{"formula": "wurtzite aluminium nitride", "case": "Ti–Ca complex (Ti_Al–Ca_Al), charge 0, atom: N with 1 Ti at 1.85 Å, 2 Al at 1.87 Å and 1 Ca at 2.23 Å, 1.9 Å from the defect", "xc": "r2SCAN", "N Bader charge q (ground state) [e]": -1.96, "Bader charge difference Δq of N (defective minus pristine crystal) [e]": 0.44}
{"formula": "hexagonal La2O3", "sg": "P-3m1", "case": "Ge on La's site next to N on O's site, charge +2, on the O site with 4 La at 2.37 to 2.45 Å, atom: N with 1 O at 1.52 Å, 1 Ge at 1.86 Å and 2 La at 2.59 to 2.60 Å, part of the defect", "xc": "r2SCAN", "N Bader charge q (ground state) [e]": -0.95}
{"formula": "β-Si3N4(0001) termination carrying 6.0 OH + 6.0 NH per nm²", "case": "surface N atom (bonded to 2 H and 2 Si; donating an H bond to Cl, donating 2 H bonds to O; 1.3 Å below the adsorbate-free surface's top heavy atom) beside intact adsorbed TaCl5, areal coverage of 0.67 per square nanometer", "xc": "r2SCAN on r2SCAN+rVV10 geometries", "remark": "the surface is metastable, as it has a lower form; a bond of the surface opens", "ground-state QTAIM charge of N [e]": -1.82, "atoms-in-molecules (AIM) charge on N with the core vacancy present and its charge counted [e]": -1.54}
{"formula": "clean, distorted cubic TaN(100) surface", "case": "surface N atom (bonded to 5 Ta, and to Si of the adsorbate; 0.5 Å below the adsorbate-free surface's top heavy atom) beside intact adsorbed trisilylamine, areal coverage of 0.65 per square nanometer", "xc": "r2SCAN on r2SCAN+rVV10 geometries", "remark": "the thin slab distorts; the surface is metastable, as it has a lower form; at best metastable, as a reacted form is lower; a bond of the surface opens", "ground-state QTAIM charge of N [e]": -1.99, "atoms-in-molecules (AIM) charge on N with the core vacancy present and its charge counted [e]": -1.60}
{"formula": "F–Si(100)(2×1) with one Si–F bond per dimer atom", "case": "N atom (bonded to 2 C and Zr, and to Si of the surface) of intact adsorbed ZrCp(NMe2)3, areal coverage of 0.85 per square nanometer", "xc": "r2SCAN on r2SCAN+rVV10 geometries", "remark": "at best metastable, as a reacted form is lower", "ground-state QTAIM charge of N [e]": -1.47, "atoms-in-molecules (AIM) charge on N with the core vacancy present and its charge counted [e]": -1.30, "screening electrons gained by the adsorbate with the core hole (Bader count, which overstates charge transfer)": 0.22}
{"formula": "bare, unpassivated NiSi(010) (space group No. 62, Pnma setting, b shortest)", "case": "N atom (bonded to 2 C and Si, and to Si of the surface) of intact adsorbed SiH2(NEt2)2, areal coverage of 0.44 per square nanometer", "xc": "r2SCAN on r2SCAN+rVV10 geometries", "remark": "the thin slab distorts; the surface is metastable, as it has a lower form", "ground-state QTAIM charge of N [e]": -1.61, "atoms-in-molecules (AIM) charge on N with the core vacancy present and its charge counted [e]": -1.38, "screening electrons gained by the adsorbate with the core hole (Bader count, which overstates charge transfer)": 0.49}
{"formula": "CoSi2(111) without adsorbates, its outer trilayer consisting of one Co plane between two Si planes", "case": "N atom (bonded to H and 2 C, and to Si of the surface) of intact adsorbed HNEtMe, areal coverage of 0.91 per square nanometer", "xc": "r2SCAN on r2SCAN+rVV10 geometries", "ground-state QTAIM charge of N [e]": -1.34, "atoms-in-molecules (AIM) charge on N with the core vacancy present and its charge counted [e]": -1.29, "screening electrons gained by the adsorbate with the core hole (Bader count, which overstates charge transfer)": 0.33}
{"formula": "fluorinated w-ZnO(10-10), 11.9 F nm⁻²", "case": "N atom (bonded to 2 C, and to Zn of the surface) of intact adsorbed pyridine, areal coverage of 0.75 per square nanometer", "xc": "r2SCAN on r2SCAN+rVV10 geometries", "remark": "the surface is metastable, as it has a lower form; a bond of the surface opens", "ground-state QTAIM charge of N [e]": -1.33, "atoms-in-molecules (AIM) charge on N with the core vacancy present and its charge counted [e]": -1.21, "screening electrons gained by the adsorbate with the core hole (Bader count, which overstates charge transfer)": 0.17}
{"formula": "dried amorphous SiO2, with strained, exposed Si and 1.4 free OH per nm²", "case": "N atom (bonded to 2 H and C, and to Si of the surface; donating an H bond to O) of intact adsorbed (3-aminopropyl)triethoxysilane, coverage 0.69 per nm²", "xc": "r2SCAN on r2SCAN+rVV10 geometries", "remark": "one small patch, and a learned potential made the glass; the surface is metastable, as it has a lower form", "ground-state QTAIM charge of N [e]": -1.38, "atoms-in-molecules (AIM) charge on N with the core vacancy present and its charge counted [e]": -1.36, "screening electrons gained by the adsorbate with the core hole (Bader count, which overstates charge transfer)": 0.15}
{"formula": "wurtzite gallium mononitride", "sg": "P63mc", "case": "vacancy–Ca complex (V_N–Ca_Ga), q = +2", "xc": "r2SCAN", "remark": "the vacancy's electrons may be shared out unevenly", "Bader partial charge q on one nitrogen atom lying 3.9 Å from the defect center [e]": -1.58}
{"formula": "bare (010) face of beta-Ga2O3", "case": "N atom (bonded to O of the surface) of reacted NF3 (split into NO (with O from the slab, with no bond to the surface) and 3 × F (on Ga)), areal coverage of 0.73 per square nanometer", "xc": "r2SCAN on r2SCAN+rVV10 geometries", "remark": "the surface is metastable, as it has a lower form; other products may be lower", "ground-state QTAIM charge of N [e]": 0.87}
{"formula": "surface-hydroxylated anatase TiO2(001) (4.7 OH_t/nm²)", "case": "N atom (in C7H11NTi; bonded to 2 C and Ti) of the adsorbed product of the step O-H* + O-Ti(C5H5)(NMe2)2* → (O)2Ti(C5H5)(NMe2)* + HNMe2 (earlier: TiCp(NMe2)3 binds at O-H and loses NMe2 as HNMe2), areal coverage of 0.78 per square nanometer", "xc": "r2SCAN on r2SCAN+rVV10 geometries", "remark": "the real surface's full reconstruction is left out; the product may have lower forms", "ground-state QTAIM charge of N [e]": -1.22, "atoms-in-molecules (AIM) charge on N with the core vacancy present and its charge counted [e]": -1.18, "screening electrons gained by the adsorbate with the core hole (Bader count, which overstates charge transfer)": 0.24}
{"formula": "clean (111) surface of aluminum", "case": "N atom (bonded to 2 C and Si) of intact adsorbed SiMe2(NMe2)2, areal coverage of 0.91 per square nanometer", "xc": "r2SCAN on r2SCAN+rVV10 geometries", "ground-state QTAIM charge of N [e]": -1.57}
{"formula": "bare (001) surface of monoclinic HfO2", "case": "N atom (in H7NSi3; bonded to 3 Si) of reacted trisilylamine (split into H8NSi3 (on Hf and O) and H (on Hf)), areal coverage of 0.95 per square nanometer", "xc": "r2SCAN on r2SCAN+rVV10 geometries", "remark": "the surface is metastable, as it has a lower form; other products may be lower", "ground-state QTAIM charge of N [e]": -2.29, "atoms-in-molecules (AIM) charge on N with the core vacancy present and its charge counted [e]": -1.73, "screening electrons gained by the adsorbate with the core hole (Bader count, which overstates charge transfer)": 0.22}
{"formula": "clean (110) surface of molybdenum", "case": "N atom (in C8H21N2Si; bonded to H, C and Si, and to Mo of the surface; one of 2 alike) of reacted SiH2(NHtBu)2 (split into C8H21N2Si (on Mo) and H (on Mo)), areal coverage of 0.65 per square nanometer", "xc": "r2SCAN on r2SCAN+rVV10 geometries", "remark": "other products may be lower", "ground-state QTAIM charge of N [e]": -1.50, "atoms-in-molecules (AIM) charge on N with the core vacancy present and its charge counted [e]": -1.38, "screening electrons gained by the adsorbate with the core hole (Bader count, which overstates charge transfer)": 0.66, "spread of the N 1s initial-state shifts across like atoms (highest minus lowest) [eV]": 0.06}
{"formula": "clean (111) surface of copper", "case": "N atom (in C2H5N; bonded to 2 C, and to Cu of the surface) of the adsorbed product of the step NMe2* → MeN=CH2* + H* (earlier: NMe2 is adsorbed alone), areal coverage of 1.14 per square nanometer", "xc": "r2SCAN on r2SCAN+rVV10 geometries", "remark": "the product may have lower forms", "ground-state QTAIM charge of N [e]": -1.25, "atoms-in-molecules (AIM) charge on N with the core vacancy present and its charge counted [e]": -1.22, "screening electrons gained by the adsorbate with the core hole (Bader count, which overstates charge transfer)": 0.89}
{"formula": "h-boron nitride", "sg": "P63/mmc", "case": "vacancy–Be complex (V_N–Be_B), at the experimental lattice parameters, charge state 0", "xc": "r2SCAN", "remark": "the vacancy's electrons may be shared out unevenly", "Bader partial charge q on one nitrogen atom lying 3.4 Å from the defect center [e]": -2.22, "Bader partial charge q on one boron atom lying 3.6 Å from the defect center [e]": 2.23, "Bader partial charge q on one nitrogen atom lying 3.7 Å from the defect center [e]": -2.22}
{"formula": "4H-carborundum", "case": "Ti–N complex (Ti_Si–N_C), 4H polytype, charge +1, on the C site with 4 Si at 1.88 to 1.90 Å and the Si site with 4 C at 1.88 to 1.89 Å, atom: N with 3 Si at 1.86 to 1.87 Å and 1 Ti at 2.03 Å, part of the defect", "xc": "r2SCAN", "N Bader charge q (ground state) [e]": -2.19}
{"formula": "TiRu", "sg": "Pm-3m", "case": "interstitial N atom, N at its preferred site, with 2 Ru and 4 Ti in its coordination shell", "xc": "r2SCAN", "N Bader charge [e]": -1.53, "N Bader volume [Å3]": 8.8}
{"formula": "HfZrO4", "sg": "Pc", "case": "N on O's site next to Ti on Hf's site, polar orthorhombic phase, Hf and Zr in alternate (001) planes, charge -1, on the O site with 2 Hf at 2.12 to 2.24 Å and 2 Zr at 2.15 to 2.26 Å, atom: N with 1 Ti at 1.90 Å, 2 Zr at 2.15 to 2.26 Å and 1 Hf at 2.23 Å, part of the defect", "xc": "r2SCAN", "N Bader charge q (ground state) [e]": -1.54}
{"formula": "Ru(0001), with a quarter layer of O in hcp hollows (2×2)", "case": "N atom (bonded to 2 C and Si) of intact adsorbed SiH2(NEt2)2, coverage 0.57 per nm²", "xc": "r2SCAN on r2SCAN+rVV10 geometries", "remark": "partly dissociated, with a bond stretched by over 18%; at best metastable, as a reacted form is lower; a bond of the surface opens", "ground-state QTAIM charge of N [e]": -1.56, "atoms-in-molecules (AIM) charge on N with the core vacancy present and its charge counted [e]": -1.35, "screening electrons gained by the adsorbate with the core hole (Bader count, which overstates charge transfer)": 0.57}
{"formula": "amorphous Si2N2O with 1.7 NH2, 3.4 OH and 3.4 NH per nm²", "case": "surface N atom (bonded to 2 Si, and to O of the adsorbate; 3.4 Å below the adsorbate-free surface's top heavy atom) beside reacted O2 (split into O (on N) and O (on Si)), coverage 0.85 per nm²", "xc": "r2SCAN on r2SCAN+rVV10 geometries", "remark": "one small patch, and a learned potential made the glass; the surface is metastable, as it has a lower form; other products may be lower; less sure, as electrons probably drifted into a level that the hole pulls down", "atoms-in-molecules (AIM) charge on N with the core vacancy present and its charge counted [e]": -0.95}
{"formula": "clean (111) surface of iridium", "case": "N atom (bonded to C and W) of intact adsorbed W(NtBu)2(NMe2)2, areal coverage of 0.63 per square nanometer", "xc": "r2SCAN on r2SCAN+rVV10 geometries", "remark": "a charge-transfer final state, so the main line may lie higher", "atoms-in-molecules (AIM) charge on N with the core vacancy present and its charge counted [e]": -1.13, "screening electrons gained by the adsorbate with the core hole (Bader count, which overstates charge transfer)": 0.81}
{"formula": "one additional N atom incorporated in an amorphous Ta75Si25 matrix", "case": "in a single cell, at the most stable site, nearest Ta atoms at 2.12, 2.13, 2.16, 2.17, 2.25, 2.38 Å", "xc": "r2SCAN", "remark": "a most stable site has a host atom moved to another place, and a lower one may have been missed; a learned potential made the glass", "net Bader charge of the nitrogen atom [e]": -1.74, "approximate partial volume of N [Å3]": 2.2, "maximum host-atom displacement (Si atom) [Å]": 1.74}
{"formula": "a-Al2O3 with OH coverage of 7.2 nm⁻²", "case": "N atom (bonded to 2 C and Ta; one of 4 alike) of intact adsorbed Ta(NMe2)5, areal coverage of 0.45 per square nanometer", "xc": "r2SCAN on r2SCAN+rVV10 geometries", "remark": "one small patch, and a learned potential made the glass; the surface is metastable, as it has a lower form; partly dissociated, with a bond stretched by over 18%; at best metastable, as a reacted form is lower; a bond of the surface opens", "ground-state QTAIM charge of N [e]": -1.28, "atoms-in-molecules (AIM) charge on N with the core vacancy present and its charge counted [e]": -1.20, "screening electrons gained by the adsorbate with the core hole (Bader count, which overstates charge transfer)": 0.10, "spread of the N 1s initial-state shifts across like atoms (highest minus lowest) [eV]": 0.41}
{"formula": "bare Ge(100), with buckled dimers (p(2×2))", "case": "N atom (in H3N2; bonded to H and N, and to Ge of the surface) of the adsorbed product of the step N2H4 → NHNH2* + H* (N2H4 dissociates at a bond to H), coverage 0.78 per nm²", "xc": "r2SCAN on r2SCAN+rVV10 geometries", "remark": "the product may have lower forms", "ground-state QTAIM charge of N [e]": -0.89, "atoms-in-molecules (AIM) charge on N with the core vacancy present and its charge counted [e]": -0.85, "screening electrons gained by the adsorbate with the core hole (Bader count, which overstates charge transfer)": 0.42}